First-principles data

Crystal & Space group & Method & Remark & Result \\
\hline
trigonal Ga$_2$NAs & P3m1 & GGA-PBEsol & - & density of states within about 0.2 eV of the Fermi level 0.135 states/eV per atom \\
RbBiO3 & Pm-3m & GGA-PBEsol & without LO-TO splitting & highest zone-center phonon 499 cm⁻¹ \\